Calculated properties

When an O atom (neighbours In at 1.99 Å (which has 5 O), In at 2.04 Å (6 O), In at 2.11 Å (6 O)) in amorphous multicomponent oxide with In, Ga and Zn cations in a mole ratio of 5:1:3 (melt-quench model no. 4, without defects, 1 eV smearing, energy calibration from the experimental ZnO peak position) is calculated with r2SCAN with a full core hole (remark: not checked against measurements; a learned potential made the glass), the peak cross-section of the O K-edge absorption (1st of 4 peaks) is 0.76 Mb, the peak cross-section of the O K-edge absorption (2nd of 4 peaks) is 0.89 Mb, the peak cross-section of the O K-edge absorption (3rd of 4 peaks) is 0.38 Mb and the peak cross-section of the O K-edge absorption (4th of 4 peaks) is 0.40 Mb.

When the reaction RuCp2 → C10H9Ru* + H* (by C-H scission, with the H going to the surface's N; RuCp2 = bis(cyclopentadienyl)ruthenium) at a full inhibitor layer of acetic acid (bound by AcOH → C2H3O2* + ½ H2; 5.6 per nm²) on bare TiN(100) (1.78 nm² cell, gas at 10 Pa) is calculated with transition-state theory on rev-vdW-DF2//r2SCAN+rVV10 (remark: not checked against measurements; a higher saddle may lie on the way; with estimated vibrations), the Arrhenius activation energy of the reaction from the adsorbed state (250 °C) is 3.43 eV, the log10 of the rate constant of the reaction from the adsorbed state in s⁻¹ (250 °C) is -20.3 and the log10 of the forward rate per site in s⁻¹, ignoring the reverse reaction (250 °C) is -29.6.

We ran r2SCAN+rVV10 on the reaction Ru(tmm)(CO)3 → Ru(tmm)(CO)2* + CO* (Ru(tmm)(CO)3 = tricarbonyl(trimethylenemethane)ruthenium) at a full inhibitor layer of trichloro(propyl)silane (bound by Si(nPr)Cl3 → SiC3H7Cl2* + Cl*; 2.0 per nm²) on Cu (111), bare (1.48 nm² of surface per supercell) (remark: not checked against measurements; a spectator ligand has slipped on or left its metal; the inhibitors move aside, over an unknown barrier) and found that its transition-state energy (relative to the separated reactants) is 1.42 eV, its activation barrier (from the adsorbed state) is 1.98 eV, its shift of the transition-state energy by the inhibitor (inhibited less uninhibited surface, each at its best site) is 2.17 eV and its reaction energy (from the separated reactants to the adsorbed products) is 1.38 eV.

When the aqueous conversion of [Ge(H2SiO4)(OH)4]²⁻ (trigonal bipyramidal, singlet, ligand bound by 1 O, protonated at O ×2) to [Ge(H3SiO4)(OH)5]²⁻ (octahedral, singlet, ligand bound by 1 O, protonated at O ×3) (balanced by liquid water; ligand, in any protonation state: silicate) is calculated with r2SCAN-D4/SMD//B3LYP-D4 with no outer waters (remark: not checked against measurements), the standard Gibbs energy change at 25 °C is -0.4 kJ/mol.